Crystal & Space group & Functional & Result \\
\hline
Ni$_2$PSiY & I4mm & MACE-MPA-0 (machine-learned potential) & Hill shear modulus 72.02 GPa; Young's modulus (Voigt–Reuss–Hill average) 182.3 GPa; single-crystal elastic constant C11 234.0 GPa; single-crystal elastic constant C12 55.10 GPa; single-crystal elastic constant C13 94.89 GPa; single-crystal elastic constant C33 211.2 GPa \\
SrCa2PbTe4 & P2/m & DFT-PBEsol & Hill shear modulus 23.05 GPa; Young's modulus (Voigt–Reuss–Hill average) 58.05 GPa; Poisson's ratio ν$_H$ in the Hill approximation 0.259; aggregate compressional wave velocity V$_P$ 3.573 km/s; S-wave velocity of the polycrystalline material 2.037 km/s; Debye temperature from elastic constants 210.0 K \\
Ga$_3$Rh$_2$RuSc$_3$ & P-62m & PET-OMAD-S (machine-learned potential) & Hill shear modulus 42.10 GPa; Young's modulus (Voigt–Reuss–Hill average) 113.7 GPa; single-crystal elastic constant C11 194.8 GPa; single-crystal elastic constant C12 122.2 GPa; single-crystal elastic constant C13 100.5 GPa; single-crystal elastic constant C33 135.8 GPa \\
ordered Ag$_3$Ta$_{0.5}$Nb$_{0.5}$S$_4$ & P-4m2 & PET-MAD-S 1.6 (machine-learned potential) & Hill shear modulus 14.15 GPa; Young's modulus (Voigt–Reuss–Hill average) 35.00 GPa; single-crystal elastic constant C11 39.99 GPa; single-crystal elastic constant C12 19.14 GPa; single-crystal elastic constant C13 7.14 GPa; single-crystal elastic constant C33 52.57 GPa \\
PbSn$_2$Te$_4$Zn & P2/m & PET-OMAD-S (machine-learned potential) & Hill shear modulus 19.71 GPa; Young's modulus (Voigt–Reuss–Hill average) 51.51 GPa; Poisson's ratio ν$_H$ in the Hill approximation 0.307; aggregate compressional wave velocity V$_P$ 3.136 km/s; S-wave velocity of the polycrystalline material 1.655 km/s; Debye temperature from elastic constants 178.4 K \\
IrTi & Cmmm & MACE-MPA-0 (machine-learned potential) & Hill shear modulus 64.20 GPa; Young's modulus (Voigt–Reuss–Hill average) 175.4 GPa; Poisson's ratio ν$_H$ in the Hill approximation 0.366; aggregate compressional wave velocity V$_P$ 4.773 km/s; S-wave velocity of the polycrystalline material 2.193 km/s; Debye temperature from elastic constants 298.8 K \\
ordered Ge$_{2.5}$Si$_{0.5}$N$_4$ & R-3m & PET-MAD-S 1.6 (machine-learned potential) & Hill shear modulus 181.5 GPa; Young's modulus (Voigt–Reuss–Hill average) 436.3 GPa; single-crystal elastic constant C11 529.8 GPa; single-crystal elastic constant C12 127.3 GPa; single-crystal elastic constant C13 79.03 GPa; single-crystal elastic constant C33 566.1 GPa \\
HfNiRuSc & F-43m & MACE-MPA-0 (machine-learned potential) & Hill shear modulus 57.34 GPa; Young's modulus (Voigt–Reuss–Hill average) 152.8 GPa; single-crystal elastic constant C11 225.9 GPa; single-crystal elastic constant C12 115.4 GPa; single-crystal elastic constant C44 58.76 GPa; Poisson's ratio ν$_H$ in the Hill approximation 0.333 \\